Relaxed structures from a DFT study of these cases:
- a Si dangling bond (backed by two O and one Si) with added NH2 near the interface of SiO2 on Si0.75Ge0.25(110) strained to Si
- a Si dangling bond (backed by two O and one Si) near the interface of SiO2 on Si0.75Ge0.25(110) strained to Si

They can include metastable forms and reference structures, such as a clean host or a free molecule. Learned potentials proposed many of the starting structures, and made any amorphous part.

A periodic cell (Ge24H7NO73Si128), relaxed in HSE06:
233
Lattice="10.8886 0 0 0 11.5491 0 -0.1192 0.8476 31.2664" pbc="T T T"
Si 1.505 4.092 0.563
Si 7.965 6.076 0.645
Si 1.494 0.317 0.652
Si 7.933 2.161 0.66
Si 2.86 6.034 0.693
Si 1.463 7.897 0.673
Si 2.726 9.877 0.732
Si 2.897 2.201 0.794
Si 8.061 9.934 0.825
Si 6.627 0.219 0.875
Si 6.685 4.134 0.857
Si 6.706 8.03 0.858
Si 0.001 0.302 2.527
Si 9.496 2.202 2.476
Si 0.016 4.121 2.47
Si 9.493 6.022 2.477
Ge 0.013 7.949 2.588
Si 9.538 9.924 2.631
Si 4.025 6.045 2.726
Si 3.989 9.904 2.714
Si 5.345 0.248 2.802
Si 4.048 2.181 2.804
Ge 5.404 4.124 2.83
Ge 5.392 7.992 2.811
Si 8.161 2.193 4.477
Si 1.284 4.162 4.498
Si 8.203 6.043 4.504
Si 1.236 0.269 4.556
Si 6.786 0.29 4.629
Si 2.667 6.046 4.614
Si 1.3 7.942 4.623
Ge 8.185 9.904 4.612
Ge 2.61 2.2 4.657
Si 6.862 4.13 4.674
Si 6.827 7.943 4.684
Ge 2.644 9.902 4.653
Si 10.852 0.243 6.519
Ge 9.469 2.169 6.488
Ge -0.019 4.152 6.502
Si 4.086 6.043 6.509
Si 9.5 6.091 6.471
Si 5.462 0.258 6.569
Ge 4.08 2.209 6.597
Si 5.474 4.146 6.563
Si -0.024 7.981 6.557
Si 5.437 7.971 6.579
Si 4.088 9.899 6.573
Si 9.514 9.889 6.587
Ge 8.127 6.065 8.428
Ge 1.352 0.268 8.475
Si 6.797 0.267 8.494
Si 2.706 2.224 8.536
Si 8.13 2.191 8.474
Si 1.34 4.108 8.484
Si 6.78 4.103 8.495
Ge 2.722 6.052 8.476
Si 1.344 8 8.475
Si 6.752 8.009 8.53
Si 2.745 9.874 8.506
Si 8.149 9.9 8.501
Si 9.497 2.189 10.395
Si -0.004 4.087 10.411
Si 4.085 6.09 10.43
Ge 9.554 6.066 10.4
Si 0.026 8.026 10.425
Si 9.521 9.903 10.411
Si -0.028 11.822 10.439
Ge 5.411 11.818 10.447
Si 4.016 2.205 10.466
Ge 5.423 4.127 10.457
Si 5.437 7.99 10.483
Si 4.043 9.864 10.471
Si 8.145 2.196 12.322
Si 1.329 4.104 12.348
Si 2.687 2.19 12.392
Si 6.795 4.097 12.405
Ge 2.686 6.07 12.351
Ge 8.145 6.058 12.387
Si 1.318 8.028 12.393
Si 6.753 7.997 12.436
Si 2.72 9.904 12.417
Ge 8.17 9.904 12.383
Si 1.356 11.807 12.355
Si 6.787 11.841 12.4
Si 4.071 2.176 14.293
Ge 9.536 2.221 14.254
Si 5.438 4.076 14.315
Si 0.021 4.16 14.291
Ge 4.115 6.072 14.328
Si 9.544 6.071 14.308
Si -0.015 7.987 14.332
Ge 0.031 11.783 14.344
Si 5.434 11.832 14.32
Si 5.442 8.041 14.397
Si 4.049 9.927 14.384
Si 9.497 9.868 14.368
Si 1.474 4.109 16.14
Si 2.791 2.179 16.244
Si 6.762 4.095 16.239
Ge 8.097 6.062 16.205
Ge 8.219 2.197 16.276
Si 2.741 6.046 16.26
Ge 1.317 7.984 16.331
Si 8.094 9.912 16.255
Si 6.772 11.831 16.252
Si 1.376 11.856 16.326
Si 6.706 8.025 16.394
Si 2.728 9.928 16.366
Si 0.215 4.201 18.06
Si 9.551 5.95 18.056
Si 4.127 2.196 18.188
Si 9.692 2.339 18.183
Si 5.47 4.112 18.197
Si 4.057 5.986 18.194
Si 10.706 7.991 18.231
Si 9.431 9.994 18.158
Si 5.451 11.81 18.197
Si -0.005 11.827 18.252
Si 5.301 7.947 18.374
Si 4.016 9.978 18.372
H 3.211 2.192 19.365
O 8.687 2.769 19.418
O 8.658 5.512 19.387
O 6.429 4.114 19.541
O 1.075 4.334 19.474
O 8.524 10.193 19.533
O 6.403 11.769 19.543
O 3.153 5.946 19.565
O 0.879 11.595 19.619
O 6.105 7.67 19.808
O 3.149 10.292 19.751
Si 7.989 4.136 19.943
Si 1.943 5.325 20.421
Si 0.345 7.926 20.494
Si 7.404 10.904 20.455
Si 1.795 10.66 20.573
H 9.092 7.189 20.882
O 1.054 6.55 20.977
H 9.187 8.828 20.976
O 1.106 9.262 20.981
N 9.67 7.965 21.175
Si 6.132 8.192 21.336
O 6.669 9.717 21.272
O 8.205 4.154 21.515
O 8.06 11.904 21.535
O 2.505 4.507 21.68
O 4.663 8.21 22.023
O 1.972 11.459 21.953
O 7.041 7.235 22.296
O 3.06 2.101 22.607
O 4.94 3.949 22.601
Si 3.342 3.681 22.757
Si 7.676 0.799 23.043
O 6.591 1.983 23.048
Si 8.688 4.551 22.986
O 9.189 6.084 23.093
Si 2.071 0.96 23.173
O 9.92 3.628 23.433
Si 8.17 7.287 23.486
Si 6.058 3.38 23.637
Si 4.465 8.322 23.628
O 0.681 1.632 23.659
O 8.439 8.883 23.707
O 9.008 1.2 23.835
O 6.974 11.124 23.788
O 7.343 4.331 23.871
O 3.234 9.281 23.984
Si 10.185 2.231 24.202
O 4.105 6.856 24.23
O 2.918 4.058 24.282
O 5.838 8.881 24.283
Si 7.229 9.693 24.449
O 2.689 11.764 24.474
H 0.408 9.176 24.741
O 0.808 10.04 24.83
Si 2.401 10.25 24.976
O 5.305 3.239 25.07
O 7.852 6.868 25.051
Si 3.869 3.793 25.575
O 10.11 2.522 25.801
Si 3.605 6.692 25.766
O 2.006 6.959 25.879
O 7.59 9.943 26
O 10.297 7.14 26.152
O 9.065 4.876 26.338
O 3.996 5.226 26.322
Si 8.812 6.473 26.292
H 6.647 0.719 26.515
O 3.219 2.69 26.537
O 2.878 10.007 26.509
O 4.375 7.833 26.597
Si 9.461 3.441 26.965
Si 0.808 7.037 26.958
Si 6.761 10.902 27.022
O 5.309 10.265 27.22
Si 4.077 9.26 27.298
O 8.134 7.025 27.647
O 8.135 2.804 27.652
O 1.376 1.303 27.838
O 0.898 5.772 27.929
O 1 8.313 27.915
Si 2.644 2.285 27.975
O 10.483 3.603 28.211
O 7.482 10.897 28.466
O 9.87 12.031 28.587
O 2.171 3.629 28.747
O 9.68 9.434 28.745
Si 0.794 4.467 28.846
O 3.754 1.504 28.857
O 3.857 8.87 28.857
Si 7.462 3.358 29.018
O 7.385 4.953 28.955
Si 7.428 6.549 29.01
Si 0.54 12.12 29.002
O 5.942 2.846 29.109
O 5.922 7.141 29.102
Si 0.352 9.185 29.088
Si 8.931 10.819 29.12
O 1.11 10.614 29.166
Si 4.805 2.075 29.94
Si 4.766 7.981 29.865
O 8.313 2.919 30.337
O 8.315 6.983 30.309
O 0.661 1.323 30.431
O 0.547 4.858 30.395
O 0.479 8.516 30.549
O 3.783 6.978 30.673
O 8.845 10.907 30.724
O 5.513 0.917 30.813
O 3.993 3.055 30.937
O 5.511 8.992 30.879
H 3.556 10.746 30.864
H 5.587 5.022 31.012

A periodic cell (Ge24H7NO73Si128), relaxed in HSE06:
233
Lattice="10.8886 0 0 0 11.5491 0 -0.1192 0.8476 31.2664" pbc="T T T"
Si 7.992 6.091 0.548
Si 7.95 2.181 0.633
Si 1.525 4.089 0.57
Si 1.496 0.331 0.658
Si 2.877 6.041 0.67
Si 1.474 7.901 0.692
Si 2.728 9.888 0.728
Si 2.923 2.2 0.789
Si 6.702 4.154 0.817
Si 6.718 8.03 0.824
Si 8.079 9.93 0.819
Si 6.658 0.227 0.862
Si 9.492 6.027 2.434
Si 0.006 0.31 2.533
Si 9.503 2.212 2.465
Si 0.027 4.129 2.47
Ge 0.02 7.947 2.601
Si 9.549 9.926 2.632
Si 4.033 6.046 2.712
Si 4.003 9.908 2.704
Si 5.366 0.249 2.79
Si 4.072 2.186 2.796
Ge 5.428 4.135 2.805
Ge 5.404 7.988 2.786
Si 8.163 2.197 4.471
Si 1.288 4.165 4.5
Si 8.209 6.046 4.481
Si 1.244 0.273 4.557
Si 6.791 0.291 4.628
Ge 2.622 2.205 4.647
Si 2.675 6.047 4.609
Si 1.305 7.942 4.636
Ge 2.652 9.903 4.646
Ge 8.189 9.904 4.612
Si 6.865 4.135 4.666
Si 6.828 7.943 4.67
Si 10.852 0.244 6.519
Ge 9.466 2.169 6.487
Ge -0.02 4.152 6.504
Si 4.081 6.043 6.512
Si 9.498 6.092 6.461
Si 5.459 0.257 6.568
Ge 4.078 2.21 6.598
Si 5.473 4.148 6.559
Si -0.024 7.98 6.573
Si 5.435 7.971 6.57
Si 4.083 9.898 6.575
Si 9.514 9.888 6.593
Ge 8.123 6.064 8.424
Ge 1.341 0.266 8.482
Si 6.788 0.263 8.498
Si 2.698 2.222 8.538
Si 8.12 2.189 8.474
Si 1.328 4.106 8.492
Si 6.771 4.103 8.497
Ge 2.711 6.051 8.483
Si 1.33 7.997 8.506
Si 6.744 8.007 8.524
Si 2.734 9.871 8.513
Si 8.144 9.896 8.508
Si 9.475 2.186 10.403
Si -0.022 4.082 10.42
Si 4.067 6.088 10.441
Ge 9.536 6.063 10.41
Si 9.502 9.898 10.431
Si 10.842 11.818 10.444
Si 4.003 2.201 10.471
Ge 5.409 4.126 10.463
Si 0.01 8.021 10.469
Si 5.423 7.986 10.476
Si 4.025 9.857 10.482
Ge 5.396 11.811 10.45
Si 8.115 2.192 12.331
Si 2.665 2.184 12.395
Si 1.311 4.102 12.359
Si 6.766 4.097 12.422
Ge 2.663 6.068 12.368
Ge 8.126 6.055 12.401
Si 6.726 7.988 12.434
Si 2.695 9.896 12.432
Ge 8.148 9.893 12.408
Si 1.333 11.8 12.359
Si 6.759 11.831 12.412
Si 1.291 8.021 12.459
Ge 9.521 2.222 14.25
Si 4.036 2.168 14.303
Si 5.398 4.074 14.332
Si 0.002 4.16 14.303
Si 9.52 6.065 14.333
Ge -0.002 11.77 14.342
Si 5.396 11.819 14.329
Ge 4.064 6.071 14.364
Si -0.038 7.979 14.432
Si 5.405 8.03 14.385
Si 4.005 9.909 14.409
Si 9.468 9.855 14.405
Si 2.735 2.164 16.243
Si 1.427 4.104 16.174
Ge 8.061 6.05 16.219
Si 6.77 11.841 16.23
Ge 8.209 2.203 16.268
Si 6.724 4.084 16.252
Si 2.692 6.045 16.316
Si 8.059 9.901 16.291
Si 1.335 11.833 16.322
Si 6.668 8.013 16.369
Si 2.694 9.914 16.416
Ge 1.243 7.972 16.512
Si 0.166 4.178 18.103
Si 9.45 5.884 18.124
Si 4.073 2.174 18.17
Si 9.658 2.297 18.199
Si 5.403 4.087 18.196
Si 4.026 5.987 18.236
Si 9.354 9.977 18.239
Si -0.039 11.782 18.246
Si 5.484 11.851 18.174
Si 5.293 7.949 18.35
Si 10.513 7.94 18.443
Si 4.07 10.014 18.365
H 3.176 2.149 19.362
O 8.622 2.677 19.418
O 8.539 5.398 19.404
O 6.332 3.995 19.549
O 1.037 4.323 19.51
O 6.473 11.87 19.494
O 3.108 5.944 19.602
O 8.513 10.185 19.648
O 0.884 11.53 19.584
O 6.202 7.707 19.71
O 3.265 10.42 19.758
Si 7.889 4.02 19.961
Si 1.924 5.284 20.466
Si 1.865 10.662 20.529
Si 7.355 10.953 20.482
Si 0.347 7.901 20.711
O 1.327 9.174 20.846
O 1.038 6.495 21.077
Si 6.263 8.209 21.247
O 6.465 9.817 21.197
O 8.06 4 21.531
O 8.003 11.888 21.62
O 2.493 4.448 21.705
O 1.909 11.437 21.931
O 7.421 7.432 22.042
O 4.845 7.964 22.004
H 9.805 9.197 21.997
N 10.166 8.255 22.144
O 4.919 3.915 22.628
O 3.026 2.062 22.657
Si 3.33 3.641 22.799
O 9.293 5.972 22.833
Si 8.637 4.524 22.935
H -0.025 8.429 22.884
Si 7.613 0.763 23.135
O 6.624 2.019 23.131
Si 2.024 0.914 23.173
Si 8.643 7.477 23.163
O 9.803 3.512 23.4
Si 4.577 8.19 23.582
O 8.467 9.114 23.617
O 0.625 1.558 23.666
Si 6.064 3.418 23.675
O 3.369 9.228 23.83
O 8.974 1.064 23.944
O 7.306 4.429 23.878
O 6.806 11.133 23.856
Si 10.125 2.164 24.211
O 4.143 6.776 24.25
O 2.919 4.035 24.324
O 5.913 8.75 24.282
Si 7.217 9.684 24.441
O 2.626 11.652 24.438
O 0.939 9.591 24.589
O 8.306 7.024 24.785
Si 2.469 10.095 24.849
O 5.319 3.241 25.108
H 0.244 9.824 25.205
Si 3.88 3.775 25.613
O 10.122 2.515 25.799
Si 3.691 6.662 25.802
O 2.11 6.959 25.95
O 7.595 9.928 25.997
O 9.106 4.905 26.24
Si 8.928 6.522 26.172
O 10.423 7.14 26.278
O 4.04 5.194 26.376
O 2.898 9.892 26.399
H 6.725 0.735 26.546
O 3.216 2.666 26.559
O 4.498 7.811 26.588
Si 9.484 3.493 26.921
Si 0.934 7.056 27.044
Si 6.779 10.9 27.012
Si 4.121 9.242 27.245
O 5.293 10.321 27.162
O 8.076 7.011 27.477
O 8.166 2.853 27.623
O 1.372 1.289 27.861
Si 2.649 2.259 27.999
O 1.062 5.819 28.047
O 1.101 8.36 27.971
O 10.515 3.689 28.156
O 7.482 10.838 28.469
O 9.861 12.02 28.587
O 9.716 9.425 28.719
O 2.181 3.59 28.793
O 3.882 8.887 28.81
O 3.771 1.481 28.866
Si 0.833 4.475 28.871
O 7.378 4.979 28.908
Si 7.437 6.577 28.895
Si 7.474 3.387 28.986
O 5.936 7.171 29.049
Si 0.523 12.132 29.033
O 5.961 2.845 29.086
Si 0.379 9.195 29.124
Si 8.937 10.79 29.113
O 1.108 10.636 29.23
Si 4.782 8 29.828
Si 4.833 2.07 29.93
O 8.327 7.014 30.203
O 8.328 2.955 30.308
O 0.538 4.818 30.425
O 0.63 1.351 30.453
O 3.796 7.004 30.646
O 0.46 8.523 30.586
O 8.866 10.874 30.717
O 5.55 0.914 30.798
O 5.522 9.01 30.847
O 4.024 3.043 30.936
H 3.558 10.752 30.859
H 5.588 5.02 30.985
